Computed values

Compound; Symmetry; System; Theory; Remark; Result
silicon; -; C-Fe pair (C_Si–Feᵢ), net spin 3 μB at charge +1 and 2 μB at charge 0, in a metastable form at charge 0; r2SCAN meta-GGA; "the pair isn't bound at some charges; such values missed their lab check"; "reorganization energy in charge state +1, from the optimized geometry of charge state 0 0.11 eV; Huang–Rhys factor on the q = +1 potential energy surface, starting from the q = 0 structure 5.1; energy of the effective phonon mode at charge +1, 1D configuration coordinate for the +1/0 transition 22 meV; reorganization energy in charge state 0, from the optimized geometry of charge state +1 0.09 eV; Huang–Rhys factor on the q = 0 potential energy surface, starting from the q = +1 structure 4.2; energy of the effective phonon mode at charge 0, 1D configuration coordinate for the +1/0 transition 22 meV"
3C-SiC; F-43m; Au on Si's site, net spin 2 μB at charge -1 and 1 μB at charge -2; HISS; "the spin is unsure; such values missed their lab check"; "reorganization energy in charge state -1, from the optimized geometry of charge state -2 0.28 eV; Huang–Rhys factor on the q = -1 potential energy surface, starting from the q = -2 structure 5.5; energy of the effective phonon mode at charge -1, 1D configuration coordinate for the -1/-2 transition 41 meV; reorganization energy in charge state -2, from the optimized geometry of charge state -1 0.28 eV; Huang–Rhys factor on the q = -2 potential energy surface, starting from the q = -1 structure 5.4; energy of the effective phonon mode at charge -2, 1D configuration coordinate for the -1/-2 transition 42 meV"
monoclinic HfO2; P21/c; Sn on Hf's site next to Ta on Hf's site, net spin 1 μB at charge -2 and 2 μB at charge -3; HSE06 hybrid DFT; "the pair isn't bound at some charges; such values missed their lab check"; "reorganization energy in charge state -2, from the optimized geometry of charge state -3 0.82 eV; Huang–Rhys factor on the q = -2 potential energy surface, starting from the q = -3 structure 17; energy of the effective phonon mode at charge -2, 1D configuration coordinate for the -2/-3 transition 39 meV; reorganization energy in charge state -3, from the optimized geometry of charge state -2 0.73 eV; Huang–Rhys factor on the q = -3 potential energy surface, starting from the q = -2 structure 16; energy of the effective phonon mode at charge -3, 1D configuration coordinate for the -2/-3 transition 37 meV"
θ-alumina; -; O vacancy (V_O), on the O site with 3 Al neighbours at a mean 1.79 Å, net spin 1 μB at charge +1 and 0 μB at charge 0, in a metastable form at charge +1; HSE06 hybrid DFT; "one charge is never the lowest (negative U); such values missed their lab check"; "reorganization energy in charge state +1, from the optimized geometry of charge state 0 1.52 eV; Huang–Rhys factor on the q = +1 potential energy surface, starting from the q = 0 structure 29; energy of the effective phonon mode at charge +1, 1D configuration coordinate for the +1/0 transition 45 meV; reorganization energy in charge state 0, from the optimized geometry of charge state +1 1.60 eV; Huang–Rhys factor on the q = 0 potential energy surface, starting from the q = +1 structure 27; energy of the effective phonon mode at charge 0, 1D configuration coordinate for the +1/0 transition 51 meV"
anatase TiO2; I41/amd; Co on Ti's site, net spin 3 μB at charge 0 and 4 μB at charge -1, in a metastable form at charge 0; r2SCAN meta-GGA; "the same atoms are lower as another defect; a lower electronic state was found; such values missed their lab check"; "reorganization energy in charge state 0, from the optimized geometry of charge state -1 0.90 eV; Huang–Rhys factor on the q = 0 potential energy surface, starting from the q = -1 structure 18; energy of the effective phonon mode at charge 0, 1D configuration coordinate for the 0/-1 transition 41 meV; reorganization energy in charge state -1, from the optimized geometry of charge state 0 0.99 eV; Huang–Rhys factor on the q = -1 potential energy surface, starting from the q = 0 structure 28; energy of the effective phonon mode at charge -1, 1D configuration coordinate for the 0/-1 transition 29 meV"
baddeleyite (zirconia); -; Zr self-interstitial (Zrᵢ), net spin 0 μB at charge 0 and 1 μB at charge -1, in a metastable form at charge 0; r2SCAN meta-GGA; "from an extrapolated curve; such values missed their lab check"; reorganization energy in charge state -1, from the optimized geometry of charge state 0 0.81 eV
α-quartz silica; -; vacancy-H pair (V_O–Hᵢ), net spin 0 μB at charge +1 and 1 μB at charge 0; r2SCAN meta-GGA; "one charge is never the lowest (negative U); such values missed their lab check"; reorganization energy in charge state +1, from the optimized geometry of charge state 0 2.79 eV
A-lanthanum oxide; -; substitutional Ni impurity at the La site (Ni_La), net spin 2 μB at charge -1 and 1 μB at charge -2, in a metastable form at charge -2; HSE06 hybrid DFT; "it has rearranged away from the named sites; such values missed their lab check"; "reorganization energy in charge state -1, from the optimized geometry of charge state -2 1.40 eV; reorganization energy in charge state -2, from the optimized geometry of charge state -1 1.61 eV"
rhombohedral LaAlO3; R-3c; Mg on Al's site, net spin 1 μB at charge 0 and 0 μB at charge -1; HISS; "from an extrapolated curve; such values missed their lab check"; "reorganization energy in charge state 0, from the optimized geometry of charge state -1 1.02 eV; Huang–Rhys factor on the q = 0 potential energy surface, starting from the q = -1 structure 27"
cuprite (cuprous oxide); -; H interstitial (Hᵢ), net spin 1 μB at charge 0 and 0 μB at charge -1, in a metastable form at charge -1; HSE06 hybrid DFT; such values missed their lab check; "reorganization energy in charge state 0, from the optimized geometry of charge state -1 0.19 eV; Huang–Rhys factor on the q = 0 potential energy surface, starting from the q = -1 structure 10; energy of the effective phonon mode at charge 0, 1D configuration coordinate for the 0/-1 transition 16 meV; reorganization energy in charge state -1, from the optimized geometry of charge state 0 0.16 eV; Huang–Rhys factor on the q = -1 potential energy surface, starting from the q = 0 structure 9.9; energy of the effective phonon mode at charge -1, 1D configuration coordinate for the 0/-1 transition 13 meV"
β-gallium oxide; -; N-vacancy pair (N_O–V_O), on the O site with 3 Ga neighbours at a mean 1.91 Å and the O site with 4 Ga neighbours at a mean 2.01 Å, net spin 1 μB at charge 0 and 0 μB at charge -1, in a metastable form at charge -1; DD-r²SCAN; "one charge is never the lowest (negative U); such values missed their lab check"; "reorganization energy in charge state 0, from the optimized geometry of charge state -1 1.33 eV; Huang–Rhys factor on the q = 0 potential energy surface, starting from the q = -1 structure 44; energy of the effective phonon mode at charge 0, 1D configuration coordinate for the 0/-1 transition 26 meV; reorganization energy in charge state -1, from the optimized geometry of charge state 0 1.20 eV; Huang–Rhys factor on the q = -1 potential energy surface, starting from the q = 0 structure 38; energy of the effective phonon mode at charge -1, 1D configuration coordinate for the 0/-1 transition 26 meV"
luzonite Ga₀.₇₅Al₀.₂₅As; P4̄3m, #215; substitutional Rh impurity at the Al site (Rh_Al), an ordered alloy; DD-RSH-CAM; "a lower state may be missing; a charge may not be stable; unreliable, as a larger cell changes the relaxation energy greatly"; "dFC (electron capture, initial charge state +1) 0.23 eV; mean phonon energy Eph for capture of an electron by the +1 charge state 18 meV"